DFT results

PbO (Pnma), sheet, 1 layer by LAK -> ionization energy 4.84 eV
Hf2ZnN (R-3m) by r2SCAN+SOC -> density of states within about 0.2 eV of the Fermi level 0.354 states/eV per atom, mean Fermi velocity 4.855 10⁵ m/s
(10-10)-oriented Zr3PdAu2Zn3 surface (P-62m), 12.9 Å thick film by PBEsol -> calculated band gap 0.00 eV
CrAs2 (Pnn2), neutral Cu interstitial, 36-atom cell by LDA (remark: doubtful: the moment doesn't fit the electron count, so bands are partly filled on this k-mesh) -> calculated gap between filled and empty levels 0.000 eV
Zr6N2O (Pnnm), (001) surface, 9.7 Å film by LDA (remark: doubtful: it includes the strain energy of another functional's geometry) -> surface energy 2.45 J/m2
ZrAu2Ga (Fm-3m), (110) surface, 7.0 Å film by HISS -> calculated band gap 0.00 eV
(11-20)-oriented HfTiPd4Al2 surface (P-6m2), 4.2 Å thick film by HISS -> density of states within about 0.2 eV of the Fermi level 0.558 states/eV per atom
RbPt2Se3 (R-3m), neutral missing platinum atom (VPt) (4-fold site), pure-element reservoirs, 24-atom supercell by LDA (remark: doubtful: it includes the strain energy of another functional's geometry) -> formation energy 1.82 eV
γ-magnesium orthogermanate, palladium replacing germanium (PdGe), 1 in every 8 substituted by MS-B86bl -> calculated widest gap near the Fermi level 1.970 eV, calculated gap between filled and empty levels 0.000 eV; vs expt.: Mg2GeO4 (spinel, Fd-3m): optical gap = 5.1 eV (film, spectroscopic ellipsometry)
Sc2AsS (R-3m), molybdenum replacing scandium (MoSc), 1 in every 14 substituted by r²SCAN -> lattice constant a 3.768 Å, lattice constant c 18.38 Å, mean distance from the doped site to its 6 nearest neighbours 2.638 Å, change in volume per atom -1.488 %
BaBi2O4 (C2/m), sheet, 1 layer by HISS+SOC -> calculated smallest direct gap 4.642 eV
Hg2ZnCd3S2Se4 (P1) by HSE06 -> volume 26.9 Å³/atom
iron monoaluminide (FeAl) (Imma), neutral missing aluminum atom (VAl), 36-atom host supercell by r²SCAN -> density of states within about 0.4 eV of the Fermi level 0.607 states/eV per atom, spin polarisation near the Fermi level -50.20 %, net spin moment of the cell 38.91 μB, largest spin moment on one atom 2.542 μB
YCo2Si2 (I4/mmm), neutral missing yttrium atom (VY), pure-element reservoirs, 25-atom supercell by PET-OMat-S (machine-learned potential) -> formation energy 4.10 eV
WMoGeSi3 (P4mm), gallium replacing silicon (GaSi) (next to 4 Ge, 1 Mo, 1 Si and 4 W), 1 in every 12 substituted by r²SCAN -> density of states within about 0.4 eV of the Fermi level 0.202 states/eV per atom
Ba2CaAu3Sn4 (P-4m2), neutral native barium interstitial (Ba_{i}), pure-element reservoirs, 30-atom supercell by r²SCAN -> formation energy 0.92 eV
Mg6RhBi2 (P-62m), (10-10) surface, 14.0 Å film by r2SCAN+SOC (remark: doubtful: it includes the strain energy of another functional's geometry) -> surface energy 0.43 J/m2
tantalum(IV) sulfide (TaS2) (R-3m), oxygen replacing sulfur (OS), 12.5% O-doped by r2SCAN+D3(BJ) -> lattice constant a 3.313 Å, lattice constant c 18.19 Å, mean distance from the doped site to its 3 nearest neighbours 2.073 Å, change in volume per atom -2.676 %
SrPbH6 (R-3) by r2SCAN-L -> density of states within about 0.4 eV of the Fermi level 0.107 states/eV per atom
Ca2AgN (Cmcm) by mBEEF -> calculated gap between filled and empty levels 0.000 eV
Pt2NiAl3 (R3m), indium replacing aluminum (InAl) (site 1 of 3), 1 in every 12 substituted by HSE06 (remark: doubtful: it includes the strain energy of another functional's geometry) -> substitution energy 1.17 eV
(010)-oriented Pb3S2Te surface (C2/c), 6.5 Å thick film by r²SCAN -> work function 4.47 eV
ScRhIn5 (P4/mmm), Nb substituting for Sc, 1 in 4 by AM05 -> density of states within about 0.4 eV of the Fermi level 0.408 states/eV per atom
potassium nickel trichloride (KNiCl3) (C2/m) by PBEsol -> formation energy -1.10 eV/atom